* the gas-phase dissociative ionization e⁻ + Si(NMe2)3(OMe) → Si(NMe2)2(OMe) + NMe2⁺ (rearranged) + 2 e⁻: PBE0-D3(BJ)//ωB97X-D3(BJ) (remark: not checked against measurements) thermochemical threshold energy at 0 K 9.94 eV
* gas-phase dissociative electron attachment e⁻ + AlMe2(OCH2CF3) → AlMe2⁻ + OCH2CF3: CCSD(T)//ωB97X-D3(BJ) (remark: not checked against measurements) thermochemical threshold energy at 0 K 4.31 eV
* the gas-phase dissociative electron attachment e⁻ + NbF5(NCMe) → NbF5⁻ + MeCN, NCMe: acetonitrile: r2SCAN-D4//ωB97X-D3(BJ) (remark: not checked against measurements) thermochemical threshold energy at 0 K -0.69 eV
* the gas-phase dissociative ionization e⁻ + Hf(OMe)3(OSiMe3) → Hf(OMe)2(OSiMe3)⁺ (rearranged) + OCH3 + 2 e⁻: B2GP-PLYP-D3(BJ)//ωB97X-D3(BJ) (remark: not checked against measurements) thermochemical threshold energy at 0 K 10.74 eV
* gas-phase dissociative ionization e⁻ + VEt3(OH) → VEt2(OH) + C2H5⁺ + 2 e⁻: ωB97M-V//ωB97X-D3(BJ) (remark: not checked against measurements) thermochemical threshold energy at 0 K 9.91 eV
* gas-phase dissociative electron attachment e⁻ + AuMe(PF3) → Au(PF3)⁻ + CH3: CCSD(T)//ωB97X-D3(BJ) (remark: not checked against measurements) thermochemical threshold energy at 0 K 1.17 eV
* gas-phase channel e⁻ + Pt(CO)3·C5H5N → Pt(CO)3 + C5H5N•⁺ + 2 e⁻, py: pyridine: ωB97M-V//ωB97X-D3(BJ) (remark: not checked against measurements) thermochemical threshold energy at 0 K 9.41 eV
* gas-phase dissociative ionization e⁻ + Ni(OH)(iPr-amd) → Ni(OH) + iPr-amd⁺ (rearranged) + 2 e⁻, iPr-amd: N,N'-diisopropylacetamidinato: ωB97M-V//ωB97X-D3(BJ) (remark: not checked against measurements) thermochemical threshold energy at 0 K 9.24 eV
* gas-phase dissociative electron attachment e⁻ + InCl(NEt2) → InCl + NEt2⁻: CCSD(T)//ωB97X-D3(BJ) (remark: not checked against measurements) thermochemical threshold energy at 0 K -0.20 eV
* gas-phase dissociative ionization e⁻ + PCl2(hmds) → PCl(hmds) + Cl⁺ + 2 e⁻, hmds: bis(trimethylsilyl)amido: PBE0-D3(BJ)//ωB97X-D3(BJ) (remark: not checked against measurements) thermochemical threshold energy at 0 K 16.32 eV
* gas-phase ion-pair formation e⁻ + Sn(OH)(iPr-amd) → Sn(iPr-amd)⁺ + OH⁻ + e⁻, iPr-amd: N,N'-diisopropylacetamidinato: ωB97M-V//ωB97X-D3(BJ) (remark: not checked against measurements) thermochemical threshold energy at 0 K 7.71 eV
* gas-phase dissociative ionization e⁻ + triaz → CH3CHNNNCH(CH3)2 + CH3⁺ + 2 e⁻, parent molecule: the neutral radical of the 1,3-diisopropyltriazenido ligand: CCSD(T)//ωB97X-D3(BJ) (remark: not checked against measurements) thermochemical threshold energy at 0 K 10.90 eV
* the gas-phase dissociative electron attachment e⁻ + LaCl2(OSiMe3) → LaCl2 + OSiMe3⁻: r2SCAN-D4//ωB97X-D3(BJ) (remark: not checked against measurements) thermochemical threshold energy at 0 K 2.74 eV
* the gas-phase dissociative electron attachment e⁻ + W(PF3)4 → W(PF3)3 + PF3⁻: PBE0-D3(BJ)//ωB97X-D3(BJ) (remark: not checked against measurements) thermochemical threshold energy at 0 K 2.11 eV
* gas-phase dissociative ionization Sb(tBu)Cl2 + e⁻ → SbCl2⁺ + tBu + 2 e⁻: CCSD(T)//ωB97X-D3(BJ) (remark: not checked against measurements) thermochemical threshold energy at 0 K 10.60 eV
* gas-phase ion-pair formation e⁻ + MnCp(CO)(NCMe) → MnCp(NCMe)⁻ + CO⁺ + e⁻, NCMe: acetonitrile: r2SCAN-D4//ωB97X-D3(BJ) (remark: not checked against measurements; a ground state's spin is unsure) thermochemical threshold energy at 0 K 14.56 eV